DFT results

With LC-ωPBE-D3(BJ)/SMD//B3LYP-D4, we obtain for Si–O bond scission in aqueous Si(OSiH3)2Cl-OSiH3, a molecular model of SiO2, by H2O with the aid of H3PO4 (3 further explicit waters, etchant at 1 mol/L, associative path) (remark: this method missed its lab check; the change with temperature is unreliable) a log10 of the per-bond transition state theory rate in s⁻¹ at 80 °C in 1 M etchant of -0.4 and a log10 of the per-bond transition state theory rate in s⁻¹ at 160 °C in 1 M etchant of -0.2.

Calculations on the (H_{i} + v_{Zr}) complex in zircon-type ZrSiO4 (in its lowest form at each charge) with r²SCAN (remark: not checked against measurements) yield a V_rel (q = -1, EF = VBM) of 3.9 Å^3, a charge-state -1 relaxation volume, Fermi level pinned to the conduction band edge of -0.5 Å^3, a dE_f/dε_∥ ((001) biaxial strain, tension positive, charge state -1, EF = E_VBM) of -3 meV/%, a strain derivative of the defect formation energy for uniaxial stress along [100] (tensile strain positive), charge state -1, EF at the VBM, minimum over defect orientations of -59 meV/% and a max ∂E_form/∂ε for [100] uniaxial stress, tension positive, maximum taken over orientations, charge state q = -1, εF = VBM of 56 meV/%.

Calculations on Si(CH3)3* dissociation into Si(CH3)2* and CH3* on W(110) with harmonic transition-state theory on rev-vdW-DF2 (remark: this method missed its lab check on barriers) yield a 200 °C forward rate constant, log10(k/s⁻¹) of 8.3, a 300 °C forward rate constant, log10(k/s⁻¹) of 9.2, a 400 °C forward rate constant, log10(k/s⁻¹) of 9.8 and a log10 of the reverse rate constant in s⁻¹ at 300 °C, per site at unit coverages of 3.9.

With RPBE//rev-vdW-DF2, we obtain for the reaction SiN(CH3)2* → N(CH3)2* + Si* on Si-terminated TiSi(210) (axes b < c < a) (remark: not checked against measurements) a reaction energy with each species adsorbed separately of 0.30 eV.

With r²SCAN, we obtain for an O atom (bonded to 2 In and 1 Ga; 3.20 Å from the defect) at interstitial H (charge -1; as H on metal; nearest metals In at 1.8 Å, Ga at 2.7 Å, Zn at 2.9 Å, Ga at 2.9 Å and In at 2.9 Å) in amorphous InGaZnO4 quenched at 3 K/ps (remark: not checked against measurements; a learned potential made the glass; usually not the lowest form at this charge; includes a lasting rearrangement of the glass; without the cell's charged background, about 0.2 eV higher per unit of positive charge; with the core hole its sign may differ) an initial-state O 1s core-level binding energy shift relative to the O average in the defect-free film of -0.09 eV and a change in the atom's initial-state O 1s binding energy on introducing the defect of 0.09 eV.

With optB86b-vdW, we obtain for a bilayer of α-In2Se3 (fourfold side down) midway between AbBcA BaAcB and AbBcA CbBaC stacking (sites lettered from the bottom, anions in capitals) (remark: not checked against measurements; rough, as the gap is nearly or fully closed; a layer's own planes slip at some shifts, so it may keep its form only by symmetry) a dipole potential step (upper vacuum relative to lower vacuum) of -1915.3 mV.

With RPBE//r2SCAN+rVV10, we obtain for the reaction H2O(g) → O(surface) + H2(g) on NiAl (110) surface, bare before adsorption, with 8.7 × 10¹⁴ O atoms/cm² adsorbed (0.92 nm² cell) (remark: r2SCAN+rVV10 missed its lab check; a rebuilt layer, which a real surface needn't reach; r2SCAN+rVV10's magnetism here may be an artefact) a mean reaction energy between zero coverage and this coverage of -0.83 eV.

With PBE0-D3(BJ) on r2SCAN+rVV10 geometries, we obtain for one NO molecule in amorphous Si42C10O64 cell representing H-free SiOC with 9 at.% C (remark: not checked against measurements; the glass is a bond-switching model; the search can miss sites where the gas takes an electron or reacts; in some cells what the saddle joins is unconfirmed, or the top is approximate, as no saddle converged, or the barrier is only a lower bound for its path) a median permeation barrier over 5 cells (highest point on the lowest-barrier path through the glass, relative to the free gas) of 0.37 eV and a median percolation barrier for diffusion through 5 glass cells, each measured from its deepest site of 0.67 eV.

Calculations on the (Na_{i} + Zn_{Si}) complex in diamond cubic silicon (charge -1, atom: Na with 1 Zn at 2.46 Å and 9 Si at 2.54 to 2.81 Å, part of the defect) with PBEsol ΔSCF on r2SCAN geometries (remark: such values missed their lab check, which had only other elements; one k-point can split like atoms by about 0.3 eV) yield a Na 1s BE shift referenced to the Na_i defect with charge +1 of -1.02 eV.

Calculations on TiO2:Al,F (rutile, 1 Al_Ti + 1 F_O in 8 f.u.) (lowest arrangement found, (110) film clamped to the lattice of RuO2, space group Cm, the ideal rutile cell's axes a ≤ b, single domain at 0 K and fixed strain) with r2SCAN+rVV10 with PBEsol's Born charges and ε∞ (remark: this method missed its lab check; seems to include a switch that may be irreversible; the cell is polar, so this may be a frozen ferroelectric's response; r2SCAN+rVV10 missed a lab check of how strain shifts anatase's soft mode; undoped rutile TiO2 comes out much too soft) yield a P_ind normal to the film (E = 1 MV/cm, softer sense) of 17.05 μC/cm2 and a volumetric energy storage density (ESD) at 1 MV/cm across the film thickness in the softer bias polarity of 7.75 J/cm³.

With B2GP-PLYP-D3(BJ)//ωB97X-D3(BJ), we obtain for the gas-phase dissociative ionization e⁻ + acnac → CH3C(O)CHC(CH3)NCH2⁺ + H + 2 e⁻ (parent molecule: the neutral radical of the 4-methylamino-3-penten-2-onato ligand) (remark: not checked against measurements) a thermodynamic threshold energy at 0 K of 9.86 eV.

Calculations on the point defect Cd_{Al} in theta-copper dialuminide with GGA-PBEsol (remark: not checked against measurements) yield a hydrostatic strain-induced shift in formation energy at ΔV/V = -1.5% of 53 meV, a hydrostatic strain-induced shift in formation energy at ΔV/V = +1.5% of -51 meV, an E_f(ε) − E_f(0) for biaxial strain ε = -2% in the (001) plane of 128 meV, an E_f(ε) − E_f(0) for biaxial strain ε = +2% in the (001) plane of -136 meV, a ΔE^f (σ ∥ [100], ε = -1%) of 21 meV and a ΔE^f (σ ∥ [100], ε = +1%) of -23 meV.